Formula, Symmetry, System, Functional, Remark, Result
tantalum(III) nitride, P-6m2, Cu on the Ta site, r2SCAN meta-GGA, not checked against measurements, solution energy of Cu relative to bulk Cu and bulk Ta 4.19 eV
C96H54 model of a-C:H at 36 at% H, -, "one HCl molecule, deepest energy well in a single cell, centered 2.36 Å from the closest atom of the undisturbed matrix, with a closest H–H contact of 2.07 Å", PBE0-D3(BJ) on r²SCAN+rVV10 geometries, "not checked against measurements; the glass is a bond-switching model; for the intact gas, which may also react with the glass", "dissolution energy (referenced to the free gas, negative if favorable) 0.17 eV"
TiSi2, Fddd, Au on Si's site, r2SCAN meta-GGA, not checked against measurements, solution energy of Au relative to bulk Au and bulk Si 1.75 eV
tungsten monocarbide, P-6m2, Na in an interstitial position, r2SCAN meta-GGA, not checked against measurements, "dissolution energy of Na, referenced to bulk Na 11.53 eV"
amorphous Ta2O5, -, "one H2O molecule, at one cell's lowest site, centred 2.19 Å from the nearest atom of the undisturbed glass, closest contact H to O 2.04 Å", PBE0-D3(BJ) on r²SCAN+rVV10 geometries, "not checked against measurements; a learned potential made the glass; for the intact gas, which may also react with the glass", "dissolution energy (referenced to the free gas, negative if favorable) -0.66 eV"
HfC, Fm-3m, interstitial Cu, PBEsol on r²SCAN geometries, not checked against measurements, "dissolution energy of Cu, referenced to bulk Cu 5.54 eV"
scandium trialuminide, Pm-3m, Zn on the Al site, PBEsol on r²SCAN geometries, not checked against measurements, solution energy of Zn relative to bulk Zn and bulk Al 0.03 eV
excess Ru atom in non-crystalline HfAl2O5, -, "charge q = -1, E_F − E_VBM = E_g/2, mean of the per-cell minimum-energy sites", HSE06 on r²SCAN geometries, not checked against measurements; a learned potential made the glass; the glass settled further in some cells, solution energy referenced to the isolated Ru atom -0.62 eV
Zr2Al2O7 glass, -, "one He atom, deepest energy well in a single cell, centered 2.19 Å from the closest atom of the undisturbed matrix, with a closest contact of 2.30 Å between He and O", r²SCAN on r²SCAN+rVV10 geometries, not checked against measurements; a learned potential made the glass, "dissolution energy (referenced to the free gas, negative if favorable) 0.56 eV"
excess Si atom in non-crystalline Ta50Si20N30, -, "relaxed from the largest voids, site-averaged", r2SCAN meta-GGA, not checked against measurements; a learned potential made the glass; the glass settled further at some sites, E_sol (ref. bulk Si) 0.68 eV
"Ge interstitial in hydrogenated amorphous silicon nitride (a-SiN:H, 20 at.% H)", -, "charge q = +1, E_F − E_VBM = E_g/2, mean of the per-cell minimum-energy sites", DD-PBE0 on r²SCAN geometries, not checked against measurements; the glass is a bond-switching model; the guest binds to a flaw of the glass in some cells, solution energy referenced to the isolated Ge atom -1.15 eV
amorphous SiOCN containing 11 atomic percent hydrogen (modeled as Si40O40N18C10H14), -, "one Ar atom, deepest energy well in a single cell, centered 2.91 Å from the closest atom of the undisturbed matrix, with a closest contact of 2.90 Å between Ar and H", r²SCAN+rVV10, not checked against measurements; the glass is a bond-switching model, "dissolution energy (referenced to the free gas, negative if favorable) -0.28 eV; zero-point energy (ZPE) contribution to the energy of solution 0.01 eV"
Nb2N, P-31m, "Ni on N's site, the lowest of the inequivalent sites, rich limits set by the pure elements or spontaneous vacancies, ignoring other compounds", r2SCAN meta-GGA, not checked against measurements, "solution energy of Ni under Nb-rich conditions, relative to bulk Ni 2.19 eV; solution energy of Ni under N-rich conditions, relative to bulk Ni 5.35 eV"
hafnium diboride, P6/mmm, "Cu on the B site, chemical potentials bounded by the elemental phases or spontaneous vacancy formation, competing compounds not considered", PBEsol on r²SCAN geometries, not checked against measurements; may not be converged with the cell's size, "solution energy of Cu under Hf-rich conditions, relative to bulk Cu 0.89 eV; solution energy of Cu under B-rich conditions, relative to bulk Cu 2.51 eV"
excess Ru atom in non-crystalline AlN, -, "charge q = +2, E_F − E_VBM = E_g/2, mean of the per-cell minimum-energy sites", HSE06 on r²SCAN geometries, not checked against measurements; a learned potential made the glass, solution energy referenced to the isolated Ru atom -2.14 eV
an extra La atom in amorphous Si3N4, -, "charge 0, mean over cells' lowest sites", r2SCAN meta-GGA, not checked against measurements; a learned potential made the glass; the guest binds to a flaw of the glass in some cells; charge or spin leaves the guest in some cells, E_sol (ref. bulk La) -1.29 eV; solution energy referenced to the isolated La atom -5.22 eV
copper dialuminide, I4/mcm, "C bound to the Al vacancy, C–Al coordination number 4, E_f(V_Al) included, reference states: diamond and elemental Al", RPBE on rescaled r²SCAN geometries, not checked against measurements, dissolution energy neglecting zero-point vibrations 2.18 eV
nickel monosilicide, Pnma, "B bound to the Si vacancy, B with 6 Ni and 2 Si neighbors, incl. vacancy formation, μ_B from α-rhombohedral B, μ_Si from pure Si", r²SCAN+rVV10 on rescaled r²SCAN geometries, not checked against measurements, dissolution energy neglecting zero-point vibrations 1.39 eV
TiAl3, I4/mmm, "O trapped at a vacancy of Al, the lowest of the inequivalent Al sites, O next to 2 Al and 2 Ti, including the vacancy's formation, O taken from H2O with release of H2, removed Al referred to the pure element", r²SCAN+rVV10 on rescaled r²SCAN geometries, not checked against measurements, dissolution energy neglecting zero-point vibrations 1.38 eV; solution energy including r2SCAN zero-point energy 1.15 eV
one La interstitial in phosphorus-doped silica glass with one P per eight Si, -, "charge q = +3, E_F − E_VBM = E_g/2, mean of the per-cell minimum-energy sites", DD-PBE0 on r²SCAN geometries, not checked against measurements; the glass is a bond-switching model, solution energy referenced to the isolated La atom -6.95 eV
excess Cu atom in non-crystalline GeS2, -, "charge q = -1, E_F − E_VBM = E_g/2, mean of the per-cell minimum-energy sites", PBEsol on r²SCAN geometries, not checked against measurements; a learned potential made the glass; the guest binds to a flaw of the glass in some cells, E_sol (ref. bulk Cu) -0.24 eV; solution energy referenced to the isolated Cu atom -4.31 eV
hydrogenated amorphous Si network (H12Si108) in which 10% of the atoms are H, -, "one HCl molecule, deepest energy well in a single cell, centered 2.52 Å from the closest atom of the undisturbed matrix, with a closest contact of 2.49 Å between H and Si", PBE0-D3(BJ) on r²SCAN+rVV10 geometries, "not checked against measurements; a learned potential made the glass; for the intact gas, which may also react with the glass", "dissolution energy (referenced to the free gas, negative if favorable) -0.40 eV"
moly disilicide, I4/mmm, "Ge on the Si site, chemical potentials bounded by the elemental phases or spontaneous vacancy formation, competing compounds not considered", optB86b-vdW on r²SCAN geometries, not checked against measurements; may not be converged with the cell's size, "solution energy of Ge under Mo-rich conditions, relative to bulk Ge -0.09 eV; solution energy of Ge under Si-rich conditions, relative to bulk Ge 0.60 eV"
one excess Na atom in hydrogenated a-SiCN at 39 at.% H, -, "charge q = +1, E_F − E_VBM = E_g/2, mean of the per-cell minimum-energy sites", HSE06 on r²SCAN geometries, not checked against measurements; the glass is a bond-switching model; the glass settled further in some cells, solution energy referenced to the isolated Na atom -1.43 eV
tungsten silicide, I4/mmm, "La on the W site, chemical potentials bounded by the elemental phases or spontaneous vacancy formation, competing compounds not considered", PBEsol on r²SCAN geometries, not checked against measurements; may not be converged with the cell's size, "solution energy of La under W-rich conditions, relative to bulk La 5.79 eV; solution energy of La under Si-rich conditions, relative to bulk La 4.45 eV"
cobalt disilicide, Fm-3m, "Na on the Si site, chemical potentials bounded by the elemental phases or spontaneous vacancy formation, competing compounds not considered", RPBE on r²SCAN geometries, not checked against measurements, "solution energy of Na under Co-rich conditions, relative to bulk Na 2.68 eV; solution energy of Na under Si-rich conditions, relative to bulk Na 3.30 eV"
wolfram, Im-3m, "one sulfur atom captured by a single vacancy, sulfur uptake from H2S with H2 evolution, at a site bordered by 9 W, counting the cost of creating the vacancy", r²SCAN+rVV10 on rescaled r²SCAN geometries, not checked against measurements, dissolution energy neglecting zero-point vibrations 2.69 eV; solution energy including r2SCAN zero-point energy 2.59 eV
Si4O5N2 glass, -, "one Xe atom, deepest energy well in a single cell, centered 2.83 Å from the closest atom of the undisturbed matrix, with a closest contact of 3.00 Å between Xe and O", rev-vdW-DF2 on r²SCAN+rVV10 geometries, not checked against measurements; a learned potential made the glass, "dissolution energy (referenced to the free gas, negative if favorable) 0.48 eV"
excess Al atom in non-crystalline Al3O3N, -, "charge q = +1, E_F − E_VBM = E_g/2, mean of the per-cell minimum-energy sites", DD-PBE0 on r²SCAN geometries, not checked against measurements; a learned potential made the glass, solution energy referenced to the isolated Al atom -3.31 eV
fluorosilicate glass (SiOF) with 7% F (modelled as Si36F8O68), -, "one Kr atom, at one cell's lowest site, centred 3.35 Å from the nearest atom of the undisturbed glass, closest contact Kr to F 3.39 Å", PBE0-D3(BJ) on r²SCAN+rVV10 geometries, not checked against measurements; the glass is a bond-switching model, "dissolution energy (referenced to the free gas, negative if favorable) -0.30 eV"
excess Cu atom in non-crystalline Y2O3, -, "charge q = -1, E_F − E_VBM = E_g/2, mean of the per-cell minimum-energy sites", DD-PBE0 on r²SCAN geometries, not checked against measurements; a learned potential made the glass; charge or spin leaves the guest in some cells; the glass settled further in some cells, solution energy referenced to the isolated Cu atom -0.26 eV
an extra Ru atom in amorphous ZrO2, -, "charge +1, Fermi level at mid-gap, mean over cells' lowest sites", r²SCAN+rVV10 on r²SCAN geometries, not checked against measurements; a learned potential made the glass, E_sol (ref. bulk Ru) 2.02 eV; solution energy referenced to the isolated Ru atom -4.65 eV